{"formula": "tetragonal BiMnLi", "sg": "No. 129", "xc": "DFT (PBE)", "ΔHf [eV/atom]": -0.12}
{"formula": "cubic MoKRb2F6", "sg": "No. 225", "xc": "HSE06 hybrid DFT", "calculated E_gap [eV]": 3.76}
{"formula": "monoclinic TcP2O7", "sg": "No. 15", "xc": "HSE06 hybrid DFT", "calculated E_gap [eV]": 3.59}
{"formula": "tetragonal Ta2NiO6", "sg": "No. 136", "xc": "DFT (PBE)", "ΔHf [eV/atom]": -2.36}